We ran r2SCAN meta-GGA on 2H-LiTaSe2 and found that its electron effective mass is 0.52 m_e.

When MgCrSiO5 [C2/c, No. 15] is calculated with r²SCAN+U, the electron effective mass is 1.20 m_e.

We ran r2SCAN meta-GGA on LiP4N7 [Pmn2_1, No. 31] and found that its electron effective mass is 1.50 m_e.

We ran r²SCAN+U on Li3MnF5 [P-1, No. 2] and found that its electron effective mass is 0.80 m_e.

When K3Sc3USe8 [R-3m, No. 166] is calculated with r²SCAN+rVV10, the electron effective mass is 2.70 m_e.

When Sr2P2S6·10H2O [P-1] is calculated with r²SCAN+rVV10, the electron effective mass is 0.89 m_e.

We ran r2SCAN meta-GGA on Cs2SrP2O6 [R-3m, No. 166] and found that its electron effective mass is 0.58 m_e.

When CsTc(O2)2NCl [P212121] is calculated with r2SCAN meta-GGA, the electron effective mass is 25.00 m_e.

When SnF4 [P2_1/c, No. 14] is calculated with r²SCAN+rVV10, the electron effective mass is 0.63 m_e.

We ran r2SCAN meta-GGA on LiTl2AlF6 [Fm-3m, No. 225] and found that its electron effective mass is 0.47 m_e.

When Er2H2IBr3 [P3m1, No. 156] is calculated with r²SCAN+rVV10, the electron effective mass is 0.97 m_e.

When RbSb [P21/c] is calculated with r²SCAN+rVV10, the electron effective mass is 0.51 m_e.